compound, symmetry, system, functional, remark, result
"step Ru(1,3-CHD)(CO)₂* ⟶ Ru(CO)₂* + 1,3-CHD* on the (0001) surface of Ru", -, "chd: 1,3-cyclohexadiene", harmonic transition-state theory on optB88-vdW//rev-vdW-DF2, the same calculation in rev-vdW-DF2 missed its lab check on barriers; a ligand is bound by another atom than usual; DFT didn't follow the whole path; the saddle is mainly another motion than the bond's breaking, log10 of the backward rate constant in site⁻¹ s⁻¹ at 300 °C and unit coverages 2.9
Pt on Si's site near the interface of SiO2 on Si(001) (model 3), -, 3.4 Å into the Si from interface 1, HISS, one site in one model, Fermi energy relative to the Si VBM at which charge states 0 and -1 are equally stable 1.06 eV
the gas-phase reaction Ru(C2H5)Cp(CO)2 + C6H5OH → Ru(OC6H5)Cp(CO)2 + C2H6, -, "second reactant: a molecular model of a phenolic hydroxyl; surface modeled: an oxidised carbon mask, or a resist", r2SCAN-D4//ωB97X-D3(BJ), not checked against measurements, Δ_rH(298 K) -14.3 kJ mol⁻¹
3C-SiC(001) 2×1 covered by H, -, "reaction Cl(g) + H* → HCl(g) (abstraction by a radical) at a surface Si atom, 1.52 nm² simulation cell", RPBE//r2SCAN+rVV10, not checked against measurements; an electron probably moves on adsorption; the surface has already gained unpaired spins, "pre-reaction adsorption energy, negative when bound -0.85 eV"
beta-Ga₂O₃, -, "beryllium on the gallium site neighboring an oxygen vacancy defect (Be(Ga)–Vac(O)), ground-state structure at each charge state q", HSE06 hybrid DFT, not checked against measurements, "Ω_rel for q = +1 with E_F at the valence-band maximum -4.8 Å³; ΔV_rel (q = +1, E_F = E_C) 2.6 Å³; ∂E^f/∂ε_biax, (001) plane, tensile ε > 0, q = +1, E_F = VBM 166 meV/%; rate of change of formation energy with axial tensile strain, stress applied along [100] only, charge +1, electron chemical potential at the valence band maximum 73 meV/%"
the reaction AlClI* → AlI* + Cl* on Al/Cu-terminated η2-CuAl(001) (axes b < c < a), -, -, RPBE//rev-vdW-DF2, -, transition-state energy relative to the adsorbed reactant 0.43 eV
Zn at the Σ3 (111)[1-10] symmetric tilt grain boundary (coherent twin) in fcc Rh, -, "substituting for Rh, 5.33 solute atoms per nm²", LAK + Landauer transport, the same calculation in r2SCAN missed its lab check on pure metals' clean boundaries; may not be converged, additional specific resistance due to the solute 0.314 fΩ m²; area-specific resistance 0.382 fΩ m²; mean reflection coefficient for electrons 46.0 %; conductance per area from the Landauer formula 1.206 ×10¹⁵ S/m²
the aqueous oxidation of the Si-Si bond of SiH2F-SiH3 (a cluster model of silicon) by HO2⁻, -, "3 further explicit waters, etchant at 1 mol/L, multistep oxidation", DLPNO-CCSD(T)/CBS//B3LYP-D4 plus ωB97M-V/SMD solvation, this method missed its lab check; the change with temperature is unreliable, per-bond log10 TST rate (rate in s⁻¹) for 1 M etchant at T = 80 °C 8.5
rutile SnO₂, #136, "nitrogen on the oxygen site neighboring antimony on the tin site (N(O)–Sb(Sn)), ground-state structure at each charge state q", HSE06 hybrid DFT, not checked against measurements, "V_rel (q = 0) -0.5 Å³; formation energy sensitivity to equibiaxial tensile strain in the (001) plane for the defect with charge 0, ∂E_form/∂ε 3 meV/%; formation energy change per unit tensile strain under [100] uniaxial stress, defect charge 0 1 meV/%"
"AbC AcB-stacked ZrSSe on ZrSe₂, with ZrSSe ordered S-Zr-Se from the bottom", -, "stacking sequence read from the bottom up, capital letters denote anions, lattice-matched by strain", rev-vdW-DF2, not checked against measurements, electrostatic potential difference (vacuum above minus vacuum below) 6.6 mV; interlayer shear mode frequency in the rigid-layer approximation 13.9 cm-1; rigid-layer breathing mode frequency 32.9 cm-1
theta-Al₂O₃, -, "fluorine on the oxygen site neighboring an oxygen vacancy defect (F(O)–Vac(O)), charge 0, spin 1/2, on the O site with 3 Al at a mean 1.83 Å and the O site with 3 Al at a mean 1.79 Å, about C1 symmetry, nucleus: O with 3 Al at 1.78 to 1.84 Å, 3.39 Å from the atom with the most spin", HSE06 hybrid DFT, -, ¹⁷O A_iso -45.2 MHz; anisotropic part b of the ¹⁷O hyperfine interaction (A∥ = a_iso + 2b) -3.94 MHz; ¹⁷O quadrupolar coupling constant C_Q 2.69 MHz; asymmetry of the EFG tensor 0.17; Voronoi spin population of the atom 0.032 electrons; atomic s spin population ρ_s (PAW sphere) 0.005 electrons
AlSc, Pm-3m, "Bi substitutional on Al, Δμi ≤ 0 and vacancy E_f ≥ 0 as the only bounds on the rich limits, no limits from other compounds", PBEsol on r2SCAN geometries, not checked against measurements, "solution energy of Bi under Sc-rich conditions, relative to bulk Bi -0.04 eV; solution energy of Bi under Al-rich conditions, relative to bulk Bi 0.90 eV"
the reactant complex of the gas-phase ligand exchange Nb(CH3)3Cl2 + BH3 → NbH(CH3)2Cl2 + BH2CH3, -, singlet, ωB97X-D3(BJ), -, "ΔS(298 K, 1 bar) relative to separated reactants -172.7 J/(mol K); Nb···B separation in the additional bonding contact between the reactants 2.33 Å; Mayer bond order of the additional Nb–B bond between the two reactants 0.44; Nb···H separation in the additional bonding contact between the reactants 2.01 Å; Mayer bond order of the additional Nb–H bond between the two reactants 0.27; Cl···B separation in the additional bonding contact between the reactants 1.86 Å"
"substitutionally Sb-doped Zn₂SnO₄ (P₄₁₂₂) (12.5% of Zn sites, 3.1×10²¹ cm⁻³)", -, "periodically repeated neutral dopants, site with 4 O neighbors and point symmetry 2, r2SCAN lattice constants of the pristine host, no SOC", r2SCAN meta-GGA, not checked against measurements; its carriers are neither clearly free nor bound, "theoretical mean position of the Sb s gap level above E_VBM 1.14 eV; theoretical lowest energy of the Sb-derived s level in the gap, relative to the valence band maximum 0.37 eV; theoretical Sb s in-gap band maximum above the valence-band maximum 1.53 eV; Sb s defect-level occupancy in the gap 100 %; Sb character of the Sb s-like in-gap state 29 %"
"dicobalt hexacarbonyl tert-butylacetylene adsorbed on hydroxylated bixbyite In2O3(111), with 3.4 bridging OH per nm²", -, "adsorbed as the whole molecule, 0.56 per square nanometre", r2SCAN+rVV10, a bond of the surface opens, surface deformation energy 4.42 eV; E_def(adsorbate) 2.83 eV; interaction energy of the deformed adsorbate and surface -8.52 eV; E_c^nl contribution to E_ads -0.81 eV
amorphous gallium zinc oxide with an atomic Ga:Zn ratio of 2:1, -, "O atom (bonded to 2 Ga and 1 Zn; 2.78 Å from the defect) at an O vacancy holding one H (charge +1; as H on metal; the missing O was bonded to 2 Ga and 1 Zn; nearest metals Ga at 1.7 Å, Zn at 2.0 Å, Ga at 2.5 Å, Zn at 2.9 Å and Ga at 3.1 Å)", r2SCAN meta-GGA, such values missed their lab check; a learned potential made the glass; includes a lasting rearrangement of the glass, NQCC C_Q for ¹⁷O 5.19 MHz; asymmetry η_Q of the quadrupole coupling tensor 0.43